Calculated properties

pyrite-type RuS$_2$ (Pa-3), sulfur-site arsenic, substituted fraction x = 1/16 by r2SCAN meta-GGA => lattice parameter along the a axis 5.656 Å, mean distance between the dopant and its 4 nearest neighbours 2.376 Å, volume change per atom 1.364 %
V4PdS8 (I-4m2), neutral S vacancy (3-fold site), 26-atom cell, from the pure elements by r2SCAN meta-GGA (remark: doubtful: the cell, or its vacuum, may be too small for this result) => defect formation energy 1.30 eV